DFT results

Pd2In3 in P-3m1 (-2.4% uniaxial strain along [0001]) was studied in BLYP, where its density of states within about 0.2 eV of the Fermi energy equals 0.319 states/eV per atom, its strain energy Es equals 3.611 meV atom⁻¹ and its axial stress under uniaxial loading (tensile positive) equals -2.041 GPa.
In experiments on unstrained CaF2 (Fm-3m), the band gap is 11.6 eV. Within SCAN, CaF2 in Fm-3m (applied [001]–[110] shear of +3.38%) is found to have a calculated band-gap energy of 7.92 eV.
Ba2OS in R-3m was studied in DFT (LDA), where its lowest optical phonon frequency at Γ (imaginary shown as negative) equals 70.90 cm⁻¹.
Within DFT-HSE06, Ta2VFeCo2 in C2/m is found to have an E_form of 0.20 eV/atom.
MnGe4 in Im-3m was studied in DFT-r2SCAN, where its magnetization M equals 0.70 μB per atom.
Within DFT-r2SCAN, SrZn2 in I4_1/amd is found to have an a-axis lattice constant of 4.492 Å, a c-axis lattice parameter of 15.05 Å, a theoretical density of 4.775 g cm⁻³ and a mean NN distance of 2.815 Å.
Sr6SnSiO2 in Fm-3m was studied in DFT-PBEsol, where its elastic-constant Debye temperature TD equals 330.6 K.
Within DFT-PBEsol, YZr4O9 in P1 (at a pressure of 2.5 GPa) (remark: without LO-TO splitting) is found to have a highest phonon wavenumber at q = 0 (without LO–TO splitting) of 659 cm⁻¹.
CsYHgF6 in P312 (+2% strain along [0001], no Poisson relaxation) was studied in DFT (LDA), where its calculated band-gap energy equals 3.44 eV.
Within DFT (LDA), HfZrNbN3 in P6_3mc is found to have a density of states within about 0.4 eV of the Fermi energy of 0.241 states/eV per atom.
ScZrV2Bi2 in I4mm was studied in DFT-r2SCAN (remark: without LO-TO splitting), where its highest phonon wavenumber at q = 0 (without LO–TO splitting) equals 266 cm⁻¹.
Within DFT-HSE06, Mo3Rh2Pt in P4/mmm is found to have a C33 of 503.6 GPa, a C44 of 199.7 GPa, a Poisson's ratio (Hill) of 0.267, a longitudinal acoustic velocity (polycrystalline average) of 6.362 km s⁻¹, a transverse sound velocity vt of the polycrystalline aggregate of 3.585 km s⁻¹ and an elastic-constant Debye temperature TD of 487.3 K.